Calculated properties

Q: What does r²SCAN give for Mg-for-Ir substitution at the Σ5 (310)[001] symmetric tilt grain boundary in IrAl of CsCl type (Ir substitutional site, 1.3 Å off the boundary plane, 1 solute/0.85 nm²) (remark: not checked against measurements)?
A: The energy change on moving the solute from a substitutional site in bulk IrAl to the segregation site is -1.05 eV.